Computed values

When Fe2AlV [F222, No. 22] is calculated with MACE-MPA-0 (machine-learned potential), the excess enthalpy over a mechanical mixture of I4/mmm VAl3 and I4/mmm VFe3 is -57.18 meV per atom.